First-principles data

According to transition-state theory on PBEsol with r2SCAN+rVV10's prefactor, a single Ir adatom at an A step (with a square microfacet), with W in every second site of its edge, of Ir(111) (remark: the same calculation in r2SCAN+rVV10 missed its lab check on barriers; the added element's arrangement is assumed) has a terrace diffusion hop rate per path at 25 °C of 320 s⁻¹, a terrace diffusion hop rate per path at 100 °C of 31000 s⁻¹, a terrace diffusion hop rate per path at 250 °C of 5.8e+06 s⁻¹ and a terrace diffusion hop rate per path at 400 °C of 1e+08 s⁻¹.
At the transition-state theory on r2SCAN+rVV10 with PBEsol's prefactor level, Rh/Rh(111), single adatom at a B-type step with alternating Rh and Ni edge atoms (remark: this method missed its lab check on barriers; functionals disagree on its spin; the slab's magnetism may be an artefact; the added element's arrangement is assumed) shows a terrace diffusion hop rate per path at 25 °C of 7.8e+08 s⁻¹, a terrace diffusion hop rate per path at 100 °C of 3.9e+09 s⁻¹, a terrace diffusion hop rate per path at 250 °C of 2.4e+10 s⁻¹ and a terrace diffusion hop rate per path at 400 °C of 6.6e+10 s⁻¹.
At the transition-state theory on PBEsol level, a lone copper adatom at a close-packed step on Cu(100) whose edge has tantalum in every second site (remark: the same calculation in r2SCAN+rVV10 missed its lab check on barriers; the added element's arrangement is assumed) shows a terrace diffusion hop rate per path at 25 °C of 10 s⁻¹, a terrace diffusion hop rate per path at 100 °C of 2100 s⁻¹, a terrace diffusion hop rate per path at 250 °C of 950000 s⁻¹ and a terrace diffusion hop rate per path at 400 °C of 2.8e+07 s⁻¹.
According to transition-state theory on PBEsol, a single Ru adatom at an A step (with a square microfacet), with Ta in every third site of its edge, of Ru(0001) (remark: the same calculation in r2SCAN+rVV10 missed its lab check on barriers; the added element's arrangement is assumed) has a terrace diffusion hop rate per path at 25 °C of 2.3 s⁻¹, a terrace diffusion hop rate per path at 100 °C of 640 s⁻¹, a terrace diffusion hop rate per path at 250 °C of 390000 s⁻¹ and a terrace diffusion hop rate per path at 400 °C of 1.4e+07 s⁻¹.
At the transition-state theory on r2SCAN+rVV10 level, a lone Au adatom at a square-microfaceted A step on Al(111) (remark: this method missed its lab check on barriers) shows a terrace diffusion hop rate per path at 25 °C of 6.1e+09 s⁻¹, a terrace diffusion hop rate per path at 100 °C of 1.8e+10 s⁻¹ and a terrace diffusion hop rate per path at 250 °C of 6.4e+10 s⁻¹.
According to transition-state theory on r2SCAN+rVV10 with RPBE's prefactor, a lone Au adatom at a square-microfaceted A step on Ni(111) (remark: this method missed its lab check on barriers; only a scale, as the barrier is under 3 kT) has a terrace diffusion hop rate per path at 100 °C of 5e+10 s⁻¹, a terrace diffusion hop rate per path at 250 °C of 1.2e+11 s⁻¹ and a terrace diffusion hop rate per path at 400 °C of 1.9e+11 s⁻¹.
According to transition-state theory on r2SCAN+rVV10, a lone molybdenum adatom at a close-packed step on Mo(110) whose edge has aluminum in every second site (remark: this method missed its lab check on barriers; the adatom is metastable, as it's lower once it enters or rearranges the surface; the slab's magnetism may be an artefact; the added element's arrangement is assumed) has a terrace diffusion hop rate per path at 25 °C of 52 s⁻¹, a terrace diffusion hop rate per path at 100 °C of 6900 s⁻¹, a terrace diffusion hop rate per path at 250 °C of 1.8e+06 s⁻¹ and a terrace diffusion hop rate per path at 400 °C of 4e+07 s⁻¹.
At the transition-state theory on RPBE with r2SCAN+rVV10's prefactor level, a single Ag adatom at a step running parallel to the close-packed rows of Ag(100) (remark: the same calculation in r2SCAN+rVV10 missed its lab check on barriers) shows a terrace diffusion hop rate per path at 25 °C of 1.4e+06 s⁻¹, a terrace diffusion hop rate per path at 100 °C of 2.5e+07 s⁻¹, a terrace diffusion hop rate per path at 250 °C of 6.7e+08 s⁻¹ and a terrace diffusion hop rate per path at 400 °C of 4.2e+09 s⁻¹.
At the transition-state theory on RPBE with r2SCAN+rVV10's prefactor level, Au/Au(111), single adatom at an A-type step (remark: the same calculation in r2SCAN+rVV10 missed its lab check on barriers) shows a terrace diffusion hop rate per path at 25 °C of 1.4e+10 s⁻¹ and a terrace diffusion hop rate per path at 100 °C of 3.4e+10 s⁻¹.